Simulation summary

rock-salt CaSe
functional: PET-MAD-S 1.6 (machine-learned potential)
bulk modulus: 51 GPa
observed: bulk modulus 51 GPa

zinc-blende SnSi
functional: DFT (PBE)
bulk modulus: 55 GPa